Computed values

bare Mo(110), inhibitor layer of ethanol (bound by EtOH → C2H5O* + ½ H2), 1.54 nm² cell by RPBE//r²SCAN+rVV10 (remark: r2SCAN+rVV10 missed its lab check on layers' densities and losses) → reaction energy per newly adsorbed molecule as the surface density rises from 0 to 0.7 molecules/nm² -0.97 eV, reaction energy per newly adsorbed molecule as the surface density rises from 0.7 to 1.3 molecules/nm² -0.80 eV, reaction energy per newly adsorbed molecule as the surface density rises from 1.3 to 2.6 molecules/nm² -0.88 eV, reaction energy per newly adsorbed molecule as the surface density rises from 2.6 to 3.3 molecules/nm² -0.76 eV, reaction energy per newly adsorbed molecule as the surface density rises from 3.3 to 4.6 molecules/nm² -0.51 eV, reaction energy per newly adsorbed molecule as the surface density rises from 4.6 to 5.2 molecules/nm² 0.17 eV
gaseous c-C3H6, name: cyclopropane by ωB97M-V//ωB97X-D3(BJ) → C 2p weight in the hole orbital created by vertical ionization 90 %, H 1s weight in the hole orbital created by vertical ionization 8 %, rms radius of the orbital vacated by ionization without geometry relaxation 1.4 angstrom
amorphous organosilicate dielectric (SiCOH) averaging 0.67 methyl groups per silicon atom (simulated as Si27C18O45H54), reaction Si-CH3 + HBr → Si-Br + CH4 of one molecule with one Si-CH3 bond, one representative site, d(Si–C) = 1.84 Å, attacked Si bound to 3 O + 1 C, leaving C to 3 H + 1 Si, ∠Si–C–X = 110°, 112°, 112° by rev-vdW-DF2 on r²SCAN+rVV10 geometries (remark: not checked against measurements; the glass is a bond-switching model) → energy of the pre-reaction complex relative to the gas-phase molecule and the bare glass -0.36 eV
gas-phase EI fragmentation WF2Cl2 + e⁻ → [WF2Cl]⁺ + Cl + 2e⁻ by PBE0-D3(BJ)//ωB97X-D3(BJ) (remark: not checked against measurements; a ground state's spin is unsure) → minimum energy thermochemically required for the reaction at 0 K 12.11 eV
reaction Ru(cod)(CO)3* → Ru(cod)(CO)2* + CO* on Ru(0001), cod: 1,5-cyclooctadiene by rev-vdW-DF2 (remark: the saddle is mainly another motion than the bond's breaking) → breaking Ru-O bond distance at the TS 2.50 angstrom, magnitude of the imaginary frequency at the transition state in the rigid-slab approximation 41 cm⁻¹, q_Bader(ads) at the TS -0.91 e, zero-point energy contribution to the forward activation barrier 0.01 eV
substitution step from [MoO3(OH)]⁻ to [MoO3(C2H4NO2)]⁻ in water (C2H5NO2 consumed, H2O released), ligand, in any protonation state: acetohydroxamate by DLPNO-CCSD(T)/CBS//B3LYP-D4 plus ωB97M-V/SMD solvation with no outer waters (remark: not checked against measurements, and ωB97M-V/SMD's mean absolute error on binding constants is 8.1 log units) → logarithmic equilibrium constant log K at 25 °C 4.6
Zr3Al (Pm-3m), 0.2 at.% excess Zr by r²SCAN + transition-state theory with r²SCAN vibrations (remark: this method missed its lab check on diffusion in compounds; leaves out a mechanism that could be faster; a lower path may exist) → Arrhenius activation energy of the Al net-transport diffusion coefficient (not the tracer one) at 300 °C 4.40 eV, log10 of the mass-transport (non-tracer) diffusion coefficient of Al in cm²/s at 100 °C -55.8, log10 of the mass-transport (non-tracer) diffusion coefficient of Al in cm²/s at 300 °C -36.5, log10 of the mass-transport (non-tracer) diffusion coefficient of Al in cm²/s at 400 °C -30.7, pre-exponential factor of the net-transport (not tracer) diffusion coefficient of Al 100 cm²/s, diffusion activation volume of Al, net mass transport rather than tracer 0.69 atomic volumes
Co(CH3CH(CH2)NC(CH3)NCH(CH3)CH3) adsorbed on Co(0001) by rev-vdW-DF2 → shortest bond from adsorbate Co to surface Co 2.23 angstrom, shortest adsorbate-to-substrate C–Co bond distance 2.07 angstrom, shortest adsorbate-to-substrate H–Co bond distance 1.80 angstrom, shortest adsorbate-to-substrate N–Co bond distance 2.03 angstrom, C-H bond length of the adsorbed species 1.15 angstrom, r_max(C–C), adsorbate-internal bonds 1.54 angstrom
amorphous indium gallium zinc oxide with an atomic ratio of In:Ga:Zn = 2:2:1, O atom (neighbours Ga at 1.85 Å (which has 4 O), Ga at 1.85 Å (4 O), In at 2.15 Å (5 O)), defect-free, melt-quenched sample 4, broadened by 1 eV, energy scale aligned to the experimental peak of ZnO by LAK with a full core hole on r²SCAN geometries (remark: such values missed their lab check; a learned potential made the glass) → E_onset (O K-edge, σ = 0.25 Mb) 532.43 eV, normalized first moment of the O K-edge XAS spectrum over 528–548 eV 538.71 eV, O K-edge XAS peak position (1st of 3 peaks) 534.1 eV, position of the 2nd of 3 oxygen K-edge absorption peaks 539.9 eV, O K-edge photoabsorption peak location (no. 3 of 3) 546.6 eV
amorphous indium gallium zinc oxide with an atomic ratio of In:Ga:Zn = 2:1:1, nearest metal to an H on metal at an O vacancy holding one H (charge +1) by LAK on r²SCAN geometries (remark: such values missed their lab check; a learned potential made the glass) → average absolute value of e²qQ/h (C_Q) for ⁷¹Ga at 7 such sites occupied by gallium 18.3 MHz, min abs(C_Q) of ⁷¹Ga for 7 sites with Ga as that atom 6.0 MHz, maximum absolute ⁷¹Ga quadrupolar coupling constant C_Q among 7 sites where that atom is Ga 27.0 MHz, 1σ site-to-site scatter of the unsigned ⁷¹Ga quadrupole coupling C_Q (e²qQ/h) for 7 sites where the atom in question is Ga 7.0 MHz
a-InGaZnO4 model prepared by cooling at 3 K/ps, O atom (bonded to 2 Ga and 1 Zn; 3.37 Å from the defect) at an O vacancy holding one H (charge +1; as H on metal; the missing O was bonded to 1 Ga and 3 Zn; nearest metals Ga at 1.8 Å, Zn at 1.9 Å, Zn at 2.9 Å, Zn at 3.1 Å and Ga at 3.3 Å) by r²SCAN (remark: such values missed their lab check; a learned potential made the glass; includes a lasting rearrangement of the glass) → ¹⁷O quadrupolar coupling constant C_Q 4.60 MHz, quadrupolar asymmetry 0.17
gas-phase ion-pair process e⁻ + Ru(PF3)4 → Ru(PF3)3⁺ + PF3⁻ + e⁻ by PBE0-D3(BJ)//ωB97X-D3(BJ) (remark: not checked against measurements) → minimum energy thermochemically required for the reaction at 0 K 9.43 eV
monoclinic HfO2 (P21/c), vacancy of Hf next to interstitial H, in its lowest form at each charge by HSE (remark: not checked against measurements) → ΔEf (q = -1, EF = E_VBM) at a hydrostatic volume change ΔV/V0 = -1.5% 33 meV, ΔEf (q = -1, EF = E_VBM) at a hydrostatic volume change ΔV/V0 = +1.5% -12 meV, E_form(ε_biax = -2%) − E_form(ε_biax = 0), (001) plane, q = -1, EF = EV 26 meV, E_form(ε_biax = +2%) − E_form(ε_biax = 0), (001) plane, q = -1, EF = EV -169 meV, formation energy relative to the unstrained crystal at +1% strain under [100] uniaxial stress, charge -1, Fermi energy at the valence band edge -65 meV
Mn replacing Ni at a (110) twin boundary in NiSi (MnP-type), solute concentration per unit boundary area: 1.47 nm⁻² by LDA (remark: the functionals differ on the solute's moment) → magnetic moment of the Mn impurity 0.00 μ_B
gaseous BiI2⁺, singlet, cation of: bismuth diiodide by ωB97X-D3(BJ) → Hirshfeld atomic charge of Bi 0.73 e, Hirshfeld net atomic charge on each iodine 0.13 e
Ir (Fm-3m), randomly placed Si atoms on Ir sites, 2.9 per 100 lattice sites by GGA-PBEsol → shortest Si–Si distance 2.93 angstrom, shortest Si–Ir distance 2.47 angstrom, shortest Ir–Ir distance 2.62 angstrom